First-principles data

Task: estimate the HSE result for Hf on Zr's site in free-standing monolayer 1T-ZrS2 (remark: the defect holds the carrier little better than the perfect sheet does; such values missed their lab check).
Answer: transition level ε(+2/0) measured from the VBM -0.06 eV, transition level ε(+2/0) measured down from the CBM 2.11 eV and ε(+2/0) − E_vac -7.17 eV

Task: estimate the r2SCAN+rVV10 + spin-orbit coupling result for interstitial Mo inside the layer in free-standing monolayer MoSSe (Janus 2H) (remark: the same atoms are lower as another defect; such values missed their lab check).
Answer: acceptor ionization energy (0/−1) 1.70 eV, transition level ε(0/−1) measured down from the CBM -0.10 eV, ε(0/-1) − E_vac -4.12 eV, transition level ε(−1/−2) measured from the VBM 2.10 eV, transition level ε(−1/−2) measured down from the CBM -0.50 eV and ε(-1/-2) − E_vac -3.72 eV

Q: What does DD-r2SCAN give for the F(N)–F(N) pair in wurtzite GaN (lowest-energy structure taken separately for each charge) (remark: not checked against measurements)?
A: The transition level ε(+2/0) measured from the VBM is 2.80 eV, the pressure coefficient of the (+2/0) charge transition level with respect to the valence band edge is -6 meV/GPa and the pressure coefficient of EC − ε(+2/0) is 44 meV/GPa.

Task: estimate the DD-RSH-CAM result for interstitial Ar in 3C-SiC (space group F-43m) (remark: the carriers may be the host's own; a lower state may be missing; this method missed its lab check).
Answer: transition level ε(+2/+1) measured from the VBM 1.56 eV, transition level ε(+2/+1) measured down from the CBM 0.88 eV, transition level ε(+1/0) measured from the VBM 2.16 eV and donor ionization energy (+1/0) 0.28 eV

Q: What does r2SCAN+rVV10 on r2SCAN geometries give for low-density a-SiO₂ with one extra Na atom (mean of per-cell minimum-energy sites) (remark: not checked against measurements; the glass is a bond-switching model; charge or spin leaves the guest in some cells)?
A: The transition level ε(+1/0) measured from the VBM is 5.55 eV.

Q: What does DD-RSH-CAM give for the Wᵢ defect in rutile SnO₂ (remark: a lower state may be missing; spin-orbit coupling matters here, and is left out; less sure for a partly filled d or f shell; the host's gap may be too wide; this method missed its lab check)?
A: The transition level ε(+4/+3) measured from the VBM is 3.06 eV and the transition level ε(+4/+3) measured down from the CBM is 1.09 eV.

Task: estimate the G₀W₀@r2SCAN + r2SCAN+rVV10 relaxation energies result for the Au(Mo) defect in molybdenite (MoS₂) (space group P6₃/mmc, no. 194) (remark: spin-orbit coupling matters here, and is left out; less sure for a partly filled d or f shell; a charge may not be stable; a lower state may be missing; not converged with the cell's size; not checked against measurements).
Answer: transition level ε(−1/−2) measured from the VBM 1.20 eV

Q: What does G₀W₀@r2SCAN + r2SCAN relaxation energies give for Cu on B's site in zinc-blende BP (space group F-43m) (remark: less sure for a partly filled d or f shell; may be too deep; not converged with the cell's size; not checked against measurements)?
A: The transition level ε(+1/0) measured from the VBM is 0.45 eV.

Task: estimate the HISS result for the Cᵢ defect in wurtzite AlN (spin magnetic moments of 1 and 0 μB in charge states -1 and -2, respectively, metastable in charge state -2) (remark: this method missed its lab check).
Answer: transition level ε(−1/−2) measured from the VBM 5.22 eV and transition level ε(−1/−2) measured down from the CBM 1.39 eV

Task: estimate the r2SCAN with HSE06 band edges result for the Ag(Ga) defect in GaInZnO₄ (space group R3m, no. 160) (remark: less sure for a partly filled d or f shell; the host's gap may be too narrow).
Answer: acceptor ionization energy (0/−1) 2.00 eV and transition level ε(0/−1) measured down from the CBM 1.03 eV

Task: estimate the rev-vdW-DF2 result for B on S's site in free-standing monolayer 1T-HfS2 (remark: one charge is never the lowest in HSE06 (negative U); such values missed their lab check).
Answer: transition level ε(−1/−2) measured from the VBM 1.46 eV, transition level ε(−1/−2) measured down from the CBM -0.24 eV and ε(-1/-2) − E_vac -5.06 eV

Task: estimate the G₀W₀@r2SCAN + r2SCAN+rVV10 relaxation energies result for the N(S) defect in greenockite (CdS) (remark: not converged with the cell's size; not checked against measurements).
Answer: acceptor ionization energy (0/−1) 0.67 eV

Task: estimate the HSE result for the Pd(W) defect in 2H-WS₂ (remark: less sure for a partly filled d or f shell).
Answer: acceptor ionization energy (0/−1) 0.65 eV and transition level ε(0/−1) measured down from the CBM 0.94 eV

Task: estimate the DD-RSH-CAM + a hydrogenic model with r2SCAN's band mass result for the Bi(Zn) defect in inverse spinel SnZn₂O₄ (space group P4₁22, no. 91) (substitutional on Wyckoff letter c (multiplicity 4), oxygen coordination number 4, mean neighbour distance 1.99 Å) (remark: spin-orbit coupling matters here, and is left out; the host's gap may be too wide).
Answer: transition level ε(+1/0) measured from the VBM 4.75 eV and donor ionization energy (+1/0) 0.03 eV

Task: estimate the r²SCAN result for Pd on Si's site in alpha-quartz SiO2 (space group P3221) (net spin 2 μB at charge 0 and 1 μB at charge -1, in a metastable form at charge 0) (remark: a lower state was found; this method missed its lab check).
Answer: acceptor ionization energy (0/−1) 2.24 eV and transition level ε(0/−1) measured down from the CBM 4.37 eV

Task: estimate the r2SCAN+rVV10 with HSE06 band edges result for the Arᵢ defect in α-GeTe (space group R3m, no. 160) (remark: the carriers may be the host's own; a charge may not be stable; a lower state may be missing; the guest may have taken a host atom's site; spin-orbit coupling matters here, and is left out; this method missed its lab check).
Answer: transition level ε(0/−2) measured from the VBM 0.45 eV and transition level ε(0/−2) measured down from the CBM 0.27 eV

Task: estimate the r2SCAN+rVV10 result for O_ads on free-standing monolayer puckered SnSe (remark: the same atoms are lower as another defect; one charge is never the lowest in HSE06 (negative U); an unsure charge correction; such values missed their lab check).
Answer: transition level ε(−1/−2) measured from the VBM 0.55 eV, transition level ε(−1/−2) measured down from the CBM 0.83 eV and ε(-1/-2) − E_vac -4.10 eV

Q: What does dielectric-dependent range-separated hybrid r2SCAN give for an interstitial In atom located within the sheet of suspended monolayer InSe (remark: the same atoms are lower as another defect; such values missed their lab check)?
A: The transition level ε(+1/0) measured from the VBM is 1.95 eV, the donor ionization energy (+1/0) is 1.23 eV, the ε(+1/0) − E_vac is -5.00 eV, the acceptor ionization energy (0/−1) is 2.47 eV, the transition level ε(0/−1) measured down from the CBM is 0.71 eV and the ε(0/-1) − E_vac is -4.47 eV.

Task: estimate the DD-RSH-CAM result for the Mo(Al) defect in Al₇BN₈ (space group Cm, no. 8) (ordered alloy, Wyckoff position 4b, coordinated by 4 N at an average distance of 1.90 Å) (remark: less sure for a partly filled d or f shell; a charge may not be stable; the carriers may be the host's own).
Answer: transition level ε(−2/−3) measured from the VBM 5.71 eV and transition level ε(−2/−3) measured down from the CBM 0.20 eV

Task: estimate the r²SCAN result for the Te(O) defect in β-Ga₂O₃ (on O bonded to 4 Ga at 2.01 Å on average, magnetization 0 μB per cell at charge +6 and 1 μB per cell at charge +5, not the lowest-energy form at charge +5) (remark: it has rearranged away from the named sites; the same atoms are lower as another defect; one charge is never the lowest (negative U); an unsure charge correction; this method missed its lab check).
Answer: transition level ε(+6/+5) measured from the VBM 0.96 eV and transition level ε(+6/+5) measured down from the CBM 2.07 eV

Task: estimate the HSE result for W_Se in free-standing monolayer 2H-WSe₂ under 2% biaxial compressive strain (remark: the same atoms are lower as another defect; such values missed their lab check).
Answer: transition level ε(+1/0) measured from the VBM 0.77 eV, donor ionization energy (+1/0) 1.38 eV, ε(+1/0) − E_vac -4.63 eV, acceptor ionization energy (0/−1) 1.82 eV, transition level ε(0/−1) measured down from the CBM 0.33 eV and ε(0/-1) − E_vac -3.58 eV

Q: What does r2SCAN with HSE06 band edges give for a vanadium-for-silicon substitution in α-Si₃N₄ (substitutional on Wyckoff letter c (multiplicity 6), nitrogen coordination number 4, mean neighbour distance 1.74 Å) (remark: less sure for a partly filled d or f shell; the host's gap may be too narrow; this method missed its lab check)?
A: The transition level ε(+1/0) measured from the VBM is 1.82 eV, the donor ionization energy (+1/0) is 4.31 eV, the acceptor ionization energy (0/−1) is 3.07 eV and the transition level ε(0/−1) measured down from the CBM is 3.06 eV.

Q: What does r²SCAN give for the Ag(Si) defect in diamond cubic Si (space group Fd3̄m, no. 227) (lowest-energy structure taken separately for each charge) (remark: the spin is unsure; one charge would lose its carrier to a band)?
A: The transition level ε(−1/−2) measured from the VBM is 0.93 eV, the pressure coefficient of the (-1/-2) charge transition level with respect to the valence band edge is 4 meV/GPa and the pressure coefficient of EC − ε(-1/-2) is -21 meV/GPa.

Task: estimate the HSE result for the Alᵢ defect in zinc-blende GaP (space group F4̄3m, no. 216) (remark: a lower state may be missing; the guest may have taken a host atom's site; this method missed its lab check).
Answer: transition level ε(+3/+1) measured from the VBM 0.64 eV and transition level ε(+3/+1) measured down from the CBM 1.62 eV